DFT results

SrMg2N2 [P-3m1, no. 164], gap: HSE06, wavelength: 197, period: 100, width: 30, height: 150 | Meep, on r2SCAN with the gap of HSE06 | extinction ratio of the wire-grid polariser at a wavelength of 197 nm: 44.9 dB | wire-grid polarizer transmittance at 197 nm: 28 %